With PBE0-D3(BJ)//ωB97X-D3(BJ), we obtain for the gas-phase reaction Mo((CH3)3CN)2(N(CH3)2)2 + SiH3OH → Mo((CH3)3CNH)((CH3)3CN)(N(CH3)2)2(OSiH3) (second reactant: a molecular model of a lone silanol, in its smallest model; surface modeled: silica) (remark: not checked against measurements) a ΔH‡(298 K) relative to separated reactants on the singlet surface of 10.0 kJ mol⁻¹.

Calculations on [Sn(H3SiO4)2(OH)2(H2O)2] in water (octahedral, singlet, ligand bound by 2 O, protonated at O ×6; ligand, in any protonation state: silicate) with ωB97M-V/SMD//B3LYP-D4 with no outer waters yield a smallest Wiberg bond order of the Sn–O bonds to the ligand of 0.52, a largest Sn–O(ligand) Wiberg bond index of 0.53, a lowest Sn–hydroxide bond order (Wiberg) of 0.58, a largest Wiberg index between tin and any coordinated OH⁻ of 0.64, a lowest Sn–OH2 Wiberg bond index of 0.29 and a Sn–H₂O Wiberg bond order (highest value) of 0.31.